Calculated properties

A S atom occupying a N lattice site next to a Zn atom occupying an Al lattice site in wurtzite AlN (charge +1, spin 1/2, about Cs symmetry, nucleus: Al with 4 N at 1.87 to 1.91 Å, 1.91 Å from the atom with the most spin, mean of 2 alike) was studied in HSE06 (remark: the isotropic part lacks core polarization), where its principal ²⁷Al hyperfine value (smallest in size) equals -22.4 MHz, its principal ²⁷Al hyperfine value (middle in size) equals -25.5 MHz and its principal ²⁷Al hyperfine value (largest in size) equals -26.3 MHz.
Within HSE06, Hf on Al's site next to a vacancy of O in α-Al2O3 (space group R-3c) (charge -2, spin 1/2, about C1 symmetry, nucleus: Al with 6 O at 1.79 to 2.00 Å, 3.0 Å from the atom with the most spin) (remark: the isotropic part lacks core polarization) is found to have a principal ²⁷Al hyperfine value (smallest in size) of 24.6 MHz, a principal ²⁷Al hyperfine value (middle in size) of 25.1 MHz and a principal ²⁷Al hyperfine value (largest in size) of 27.5 MHz.